First-principles data

PBEsol + SOC predicts that Ba4PtGa3 (Pmm2) has a TCR at room temperature of 0.34 % per K, a volume resistivity at 77 K of 45 μΩ-cm, a lowest 8 nm nanowire resistivity among the three axes at room temperature of 130 μΩ-cm, a current-weighted MFP at room temperature of 1.5 nm, a Drude lifetime τ$_D$ at room temperature of 5.0 fs and an electronic thermal conductivity from the Wiedemann–Franz law at room temperature of 3.7 W m-1 K-1.
r²SCAN gives orthorhombic B4 V3 (Immm, No. 71) a TCR at room temperature of 0.49 % per K, a volume resistivity at 77 K of 0.37 μΩ-cm, a lowest 8 nm nanowire resistivity among the three axes at room temperature of 18 μΩ-cm, a current-weighted MFP at room temperature of 9.9 nm, a Drude lifetime τ$_D$ at room temperature of 20 fs and an electronic thermal conductivity from the Wiedemann–Franz law at room temperature of 72 W m-1 K-1.
r²SCAN predicts that hexagonal Ga1 Ge1 Sr1 (P6$_3$/mmc, No. 194) has a TCR at room temperature of 0.35 % per K, a volume resistivity at 77 K of 21 μΩ-cm, a lowest 8 nm nanowire resistivity among the three axes at room temperature of 90 μΩ-cm, a current-weighted MFP at room temperature of 3.0 nm, a Drude lifetime τ$_D$ at room temperature of 5.7 fs and an electronic thermal conductivity from the Wiedemann–Franz law at room temperature of 7.0 W m-1 K-1.
r²SCAN gives trigonal Al2 Ge2 Y1 (P-3m1, No. 164) a TCR at room temperature of 0.37 % per K, a volume resistivity at 77 K of 2.9 μΩ-cm, a lowest 8 nm nanowire resistivity among the three axes at room temperature of 23 μΩ-cm, a current-weighted MFP at room temperature of 9.7 nm, a Drude lifetime τ$_D$ at room temperature of 12 fs and an electronic thermal conductivity from the Wiedemann–Franz law at room temperature of 40 W m-1 K-1.
r²SCAN predicts that tetragonal Ca1 Pd1 Si2 Zn1 (I-4m2, No. 119) has a TCR at room temperature of 0.38 % per K, a volume resistivity at 77 K of 1.6 μΩ-cm, a lowest 8 nm nanowire resistivity among the three axes at room temperature of 25 μΩ-cm, a current-weighted MFP at room temperature of 14 nm, a Drude lifetime τ$_D$ at room temperature of 16 fs and an electronic thermal conductivity from the Wiedemann–Franz law at room temperature of 65 W m-1 K-1.
r²SCAN gives rhombohedral C1 N4 Zr5 (R-3m, No. 166) a TCR at room temperature of 0.44 % per K, a volume resistivity at 77 K of 1.5 μΩ-cm, a lowest 8 nm nanowire resistivity among the three axes at room temperature of 27 μΩ-cm, a current-weighted MFP at room temperature of 5.4 nm, a Drude lifetime τ$_D$ at room temperature of 5.5 fs and an electronic thermal conductivity from the Wiedemann–Franz law at room temperature of 42 W m-1 K-1.
r²SCAN gives C11b TaNi$_2$ a TCR at room temperature of 0.36 % per K, a volume resistivity at 77 K of 2.9 μΩ-cm, a lowest 8 nm nanowire resistivity among the three axes at room temperature of 29 μΩ-cm, a current-weighted MFP at room temperature of 9.1 nm, a Drude lifetime τ$_D$ at room temperature of 15 fs and an electronic thermal conductivity from the Wiedemann–Franz law at room temperature of 40 W m-1 K-1.
r²SCAN gives delta-NiIn a TCR at room temperature of 0.35 % per K, a volume resistivity at 77 K of 1.8 μΩ-cm, a lowest 8 nm nanowire resistivity among the three axes at room temperature of 21 μΩ-cm, a current-weighted MFP at room temperature of 13 nm, a Drude lifetime τ$_D$ at room temperature of 12 fs and an electronic thermal conductivity from the Wiedemann–Franz law at room temperature of 84 W m-1 K-1.
r²SCAN gives trigonal Au1 Bi2 Pd1 (P-3m1, No. 164) a TCR at room temperature of 0.34 % per K, a volume resistivity at 77 K of 3.8 μΩ-cm, a lowest 8 nm nanowire resistivity among the three axes at room temperature of 28 μΩ-cm, a current-weighted MFP at room temperature of 7.9 nm, a Drude lifetime τ$_D$ at room temperature of 7.4 fs and an electronic thermal conductivity from the Wiedemann–Franz law at room temperature of 44 W m-1 K-1.
r²SCAN predicts that cubic Li15 Pd4 (I-43d, No. 220) has a TCR at room temperature of 0.39 % per K, a volume resistivity at 77 K of 4.0 μΩ-cm, a lowest 8 nm nanowire resistivity among the three axes at room temperature of 60 μΩ-cm, a current-weighted MFP at room temperature of 8.1 nm, a Drude lifetime τ$_D$ at room temperature of 16 fs and an electronic thermal conductivity from the Wiedemann–Franz law at room temperature of 24 W m-1 K-1.
r²SCAN gives tetragonal Ag1 Ni1 Sc2 (P4/mmm, No. 123) a TCR at room temperature of 0.35 % per K, a volume resistivity at 77 K of 4.2 μΩ-cm, a lowest 8 nm nanowire resistivity among the three axes at room temperature of 26 μΩ-cm, a current-weighted MFP at room temperature of 4.6 nm, a Drude lifetime τ$_D$ at room temperature of 7.6 fs and an electronic thermal conductivity from the Wiedemann–Franz law at room temperature of 35 W m-1 K-1.
r²SCAN predicts that rhombohedral Al9 Ni3 Y1 (R32, No. 155) has a TCR at room temperature of 0.41 % per K, a volume resistivity at 77 K of 1.1 μΩ-cm, a lowest 8 nm nanowire resistivity among the three axes at room temperature of 43 μΩ-cm, a current-weighted MFP at room temperature of 24 nm, a Drude lifetime τ$_D$ at room temperature of 34 fs and an electronic thermal conductivity from the Wiedemann–Franz law at room temperature of 59 W m-1 K-1.
r²SCAN gives hexagonal Si3 Y5 (P6$_3$/mcm, No. 193) a TCR at room temperature of 0.36 % per K, a volume resistivity at 77 K of 23 μΩ-cm, a lowest 8 nm nanowire resistivity among the three axes at room temperature of 170 μΩ-cm, a current-weighted MFP at room temperature of 3.6 nm, a Drude lifetime τ$_D$ at room temperature of 13 fs and an electronic thermal conductivity from the Wiedemann–Franz law at room temperature of 5.5 W m-1 K-1.
r²SCAN gives tetragonal Rh1 Si3 Th1 (I4mm, No. 107) a TCR at room temperature of 0.38 % per K, a volume resistivity at 77 K of 4.3 μΩ-cm, a lowest 8 nm nanowire resistivity among the three axes at room temperature of 39 μΩ-cm, a current-weighted MFP at room temperature of 6.9 nm, a Drude lifetime τ$_D$ at room temperature of 9.9 fs and an electronic thermal conductivity from the Wiedemann–Franz law at room temperature of 24 W m-1 K-1.
PBEsol + SOC predicts that Hf3Se2 (I4/mmm) has a TCR at room temperature of 0.35 % per K, a volume resistivity at 77 K of 6.1 μΩ-cm, a lowest 8 nm nanowire resistivity among the three axes at room temperature of 41 μΩ-cm, a current-weighted MFP at room temperature of 7.9 nm, a Drude lifetime τ$_D$ at room temperature of 13 fs and an electronic thermal conductivity from the Wiedemann–Franz law at room temperature of 24 W m-1 K-1.
PBEsol + SOC gives cubic Ge1 Hf1 (Fm-3m, No. 225) a TCR at room temperature of 0.36 % per K, a volume resistivity at 77 K of 8.5 μΩ-cm, a lowest 8 nm nanowire resistivity among the three axes at room temperature of 100 μΩ-cm, a current-weighted MFP at room temperature of 13 nm, a Drude lifetime τ$_D$ at room temperature of 24 fs and an electronic thermal conductivity from the Wiedemann–Franz law at room temperature of 15 W m-1 K-1.
r²SCAN gives HfRhIrZn (F-43m) a TCR at room temperature of 0.35 % per K, a volume resistivity at 77 K of 1.8 μΩ-cm, a lowest 8 nm nanowire resistivity among the three axes at room temperature of 79 μΩ-cm, a current-weighted MFP at room temperature of 49 nm, a Drude lifetime τ$_D$ at room temperature of 66 fs and an electronic thermal conductivity from the Wiedemann–Franz law at room temperature of 71 W m-1 K-1.
r²SCAN predicts that orthorhombic Ag1 La2 Mg4 Ru1 (Amm2, No. 38) has a TCR at room temperature of 0.35 % per K, a volume resistivity at 77 K of 11 μΩ-cm, a lowest 8 nm nanowire resistivity among the three axes at room temperature of 51 μΩ-cm, a current-weighted MFP at room temperature of 4.0 nm, a Drude lifetime τ$_D$ at room temperature of 8.9 fs and an electronic thermal conductivity from the Wiedemann–Franz law at room temperature of 13 W m-1 K-1.
PBEsol + SOC predicts that tetragonal Ga1 Hf2 (I4/mcm, No. 140) has a TCR at room temperature of 0.35 % per K, a volume resistivity at 77 K of 6.9 μΩ-cm, a lowest 8 nm nanowire resistivity among the three axes at room temperature of 28 μΩ-cm, a current-weighted MFP at room temperature of 3.5 nm, a Drude lifetime τ$_D$ at room temperature of 8.1 fs and an electronic thermal conductivity from the Wiedemann–Franz law at room temperature of 20 W m-1 K-1.
PBEsol + SOC predicts that Ti3TaN4 (Pm-3m) has a TCR at room temperature of 0.40 % per K, a volume resistivity at 77 K of 2.1 μΩ-cm, a lowest 8 nm nanowire resistivity among the three axes at room temperature of 23 μΩ-cm, a current-weighted MFP at room temperature of 3.0 nm, a Drude lifetime τ$_D$ at room temperature of 3.5 fs and an electronic thermal conductivity from the Wiedemann–Franz law at room temperature of 38 W m-1 K-1.
PBEsol + SOC predicts that cubic Ca3 Ge4 Ir4 (I-43m, No. 217) has a TCR at room temperature of 0.35 % per K, a volume resistivity at 77 K of 35 μΩ-cm, a lowest 8 nm nanowire resistivity among the three axes at room temperature of 240 μΩ-cm, a current-weighted MFP at room temperature of 2.6 nm, a Drude lifetime τ$_D$ at room temperature of 6.6 fs and an electronic thermal conductivity from the Wiedemann–Franz law at room temperature of 3.8 W m-1 K-1.
r²SCAN predicts that cubic Ba1 La1 Rh4 (F-43m, No. 216) has a TCR at room temperature of 0.35 % per K, a volume resistivity at 77 K of 7.2 μΩ-cm, a lowest 8 nm nanowire resistivity among the three axes at room temperature of 56 μΩ-cm, a current-weighted MFP at room temperature of 4.3 nm, a Drude lifetime τ$_D$ at room temperature of 7.9 fs and an electronic thermal conductivity from the Wiedemann–Franz law at room temperature of 20 W m-1 K-1.
r²SCAN gives tetragonal Ag2 Ca1 Ge2 (I4/mmm, No. 139) a TCR at room temperature of 0.35 % per K, a volume resistivity at 77 K of 2.1 μΩ-cm, a lowest 8 nm nanowire resistivity among the three axes at room temperature of 22 μΩ-cm, a current-weighted MFP at room temperature of 14 nm, a Drude lifetime τ$_D$ at room temperature of 14 fs and an electronic thermal conductivity from the Wiedemann–Franz law at room temperature of 63 W m-1 K-1.
r²SCAN gives rhombohedral C4 Nb3 Zr1 (R-3m, No. 166) a TCR at room temperature of 0.41 % per K, a volume resistivity at 77 K of 4.2 μΩ-cm, a lowest 8 nm nanowire resistivity among the three axes at room temperature of 49 μΩ-cm, a current-weighted MFP at room temperature of 3.4 nm, a Drude lifetime τ$_D$ at room temperature of 4.5 fs and an electronic thermal conductivity from the Wiedemann–Franz law at room temperature of 21 W m-1 K-1.